Calculated properties

Q: What does MACE-MPA-0+D3(BJ) (machine-learned potential) give for BaPbHf2O6 [Pmm2] (+2.4% axial strain along [001] at fixed cross-section)?
A: The energy relative to the unstrained cell is 6.540 meV/atom and the uniaxial stress, positive in tension is 5.527 GPa.

Task: estimate the WC result for WRuCo6 [P-6m2].
Answer: density of states within about 0.2 eV of the Fermi level 1.114 states/eV per atom, spin polarisation near the Fermi level 14.49 % and largest spin moment on one atom 0.683 μB

Task: estimate the GGA-PBE result for Cd2ZnS3 [P3m1].
Answer: density 4.444 g/cm³, mean distance to the nearest neighbour 2.460 Å, lattice constant a 4.071 Å, lattice constant c 10.06 Å and mean distance from the S site to its 4 nearest neighbours 2.503 Å

Task: estimate the HSE result for ZnSiO3 [Cm].
Answer: theoretical band gap 2.8 eV